Computed values

r2SCAN gives As4Au2Eu3Zn2 (No. 164) a bulk elastic modulus of 66 GPa.

HSE06 gives Cl4KTl (No. 88) a theoretical minimum direct energy gap of 3.65 eV and a theoretical band gap with SOC of 3.64 eV.

PBEsol+U+V predicts that double perovskite Ba2MnMoO6 (Fm-3m) (element: Mn) has an average Hubbard interaction ⟨U⟩ by the linear-response (LR) method of 6.98 eV, a linear-response inter-site V averaged over the ligands of 1.20 eV and a d-orbital contribution to the valence band maximum from PBEsol+U+V of 29 %.

r2SCAN gives Al3LiY2 (No. 194) a theoretical band-gap energy of 0.00 eV.

HSE06 predicts that I2PSr2 (No. 12) has a theoretical band-gap energy of 1.74 eV.

r2SCAN+rVV10 gives Mn3O6Rb (No. 63) a magnetization M of 0.00 μB/atom.

r2SCAN predicts that CrRh (No. 194) has a maximum local magnetic moment of 2.91 μ_B, a magnetic polarization J of 0.00 T, a magnitude of the spin polarization at the Fermi level of 0.0 % and a lowest energy among non-FM spin configurations, referenced to FM of -389 meV per magnetic atom.

PBE predicts that TaNbC (P213) has a mean atomic volume of 13.7 Å³/atom.

HSE06 gives CdK2Sn (No. 63) a theoretical band-gap energy of 0.29 eV.

r2SCAN predicts that HfTiV (No. 74) has a ρ of 8.44 g/cc, a decomposition energy ΔEd (compound minus competing phases) of 96 meV per atom, a crystal binding energy relative to isolated atoms of 5.15 eV per atom and a D(EF) of 1.32 per eV per atom.

r2SCAN+U predicts that CrF6Rb2V (No. 139) has a maximum local magnetic moment of 3.13 μ_B, a magnetic polarization J of 0.00 T and a lowest energy among non-FM spin configurations, referenced to FM of -21.6 meV per magnetic atom.

r2SCAN predicts that Ti2Ta3Al2C3 (R-3m) has a magnetization M of 0.00 μB/atom.

HSE06 predicts that F6GaNaTl2 (No. 225) has a theoretical minimum direct energy gap of 5.69 eV, a ρ of 6.61 g/cc and a decomposition energy ΔEd (compound minus competing phases) of -20 meV per atom.

HSE06 gives As2O6Pb (No. 162) a mean atomic volume of 12.7 Å³/atom.

r2SCAN gives C2FO4Rb (No. 26) a ρ of 2.26 g/cc and a crystal binding energy relative to isolated atoms of 5.24 eV per atom.

PBE predicts that B6TaTi2 (No. 191) has a mean atomic volume of 8.8 Å³/atom.